First-principles data

Formula	Symmetry	System	Functional	Remark	Result
N2TaTi	I4_1/amd, no. 141	Au_i diffusion, ordered phase of the alloy	DFT-r2SCAN	-	Bader charge of Au (in the lowest state) -1.04 e; magnetic moment of Au (in the lowest state) 0 μB; relaxation volume (in the lowest state) 28.8 Å³; shortest Au-Ti distance (in the lowest state) 2.42 Å; shortest Au-Ta distance (in the lowest state) 2.49 Å; shortest Au-N distance (in the lowest state) 2.63 Å
Au at an W site in a-Ru46W28N26	-	averaged over sites	DFT-r2SCAN	a learned potential made the glass	Bader charge of Au -0.28 e; Bader volume of Au 17.9 Å³; magnetic moment of Au 0 μB; distance from Au to its nearest atom 2.42 Å
NTa	P-62m, no. 189	vacancy-assisted Au migration, substitutional on the Ta site, paired with V_Ta	DFT-r2SCAN	-	Bader charge of Au (at the transition state) -0.32 e; magnetic moment of Au (at the transition state) 0 μB; relaxation volume (at the transition state) 1.4 Å³; shortest Au-N distance (at the transition state) 2.10 Å; shortest Au-Ta distance (at the transition state) 2.65 Å
RuSi	Pm-3m, no. 221	Au_Si	DFT-r2SCAN	-	Bader charge of Au -0.40 e; magnetic moment of Au 0 μB; relaxation volume 6.6 Å³; shortest Au-Ru distance 2.64 Å; shortest Au-Si distance 2.91 Å
additional gold atom in the amorphous HfSiO4 matrix	-	q = +1, mean over supercells	DFT-r2SCAN	a learned potential made the glass	Bader charge of Au (at the start of migration) 0.49 e; net spin moment (at the start of migration) 0.0 μB; distance from Au to its nearest atom (at the start of migration) 2.01 Å; strain energy of the glass (at the start of migration) 0.71 eV